1. GeSi2N4 (I-42d): PBE formation energy -0.65 eV/atom
2. HfO3Sn (R-3, no. 148), freestanding sheet, 1 layer: MACE-MPA-0 (machine-learned potential) (remark: doubtful: it includes the strain energy of another functional's geometry) formation energy -2.71 eV/atom
3. C5Ti8 (R-3m, no. 166): r²SCAN formation energy -0.90 eV/atom
4. Al3InN6Sc2 (Cm, no. 8): PBE formation energy -1.03 eV/atom
5. Ga6PN2As3 (P31m): PET-OMat-S (machine-learned potential) formation energy -0.19 eV/atom
6. Cu2FN (P-4m2, no. 115): r²SCAN (remark: doubtful) formation energy -0.29 eV/atom
7. AlGaN2 (Cm, no. 8): MACE-MPA-0+D3(BJ) (machine-learned potential) formation energy -1.09 eV/atom
8. germanium difluoride (GeF2) (P41212, no. 92): PET-MAD-S 1.6 (machine-learned potential) formation energy -2.19 eV/atom [expt.: GeF2 (P212121): formation enthalpy = -157.3 kcal/mol (single crystal, 298 K, fluorine bomb calorimetry)]
9. tin monosulfide (SnS) (Pnma, no. 62): WC formation energy -0.57 eV/atom [expt.: formation enthalpy = -100 kJ/mol, or -0.5182 eV/atom (298 K)]
10. Mo3ReS8, freestanding sheet: PBE formation energy -0.73 eV/atom
11. S2Se2SnTa (Pm, no. 6), freestanding sheet, 1 layer: optB88-vdW (remark: doubtful: it includes the strain energy of another functional's geometry) formation energy -0.59 eV/atom
12. Hf2Ti2NbN5 (Imm2): PBEsol formation energy -1.74 eV/atom
13. LiS4Ta2 (P-3m1, no. 164): LDA (remark: doubtful: it includes the strain energy of another functional's geometry) formation energy -1.40 eV/atom
14. TiSnTeSSe2, sheet: r²SCAN (remark: doubtful: it includes the strain energy of another functional's geometry) formation energy -0.72 eV/atom
15. MgSn3O4 (Cm): PBE+D3(BJ) formation energy -1.46 eV/atom
16. Br5Cl4Cs3Mg3 (P-1, no. 2): PBE (remark: doubtful: it includes the strain energy of another functional's geometry) formation energy -1.85 eV/atom